| formula | case | functional | remark | transition level above valence band of amorphous In2O3 (0/-1) [eV] | transition level below conduction band of amorphous In2O3 (0/-1) [eV] | transition level above valence band of amorphous HfO2 (0/-1) [eV] | transition level below conduction band of amorphous HfO2 (0/-1) [eV] |
|---|---|---|---|---|---|---|---|
| interstitial O near the interface of amorphous HfO2 on amorphous In2O3 | 1.7 Å into the amorphous HfO2 from interface 2, bonded to 2 In + 1 O at charge +2, bonded to 2 Hf + 1 In at charge -2 | HSE06 | one site in one model; one charge is only metastable; the defect moves or rebonds away from this site; not converged with the cell's size; this method missed its lab check | 2.13 | -0.10 | 2.14 | 3.41 |